With DFT-PBEsol, we obtain for Li₂CaMgF₆ in #146 an atomic volume of 11 Å^3/atom.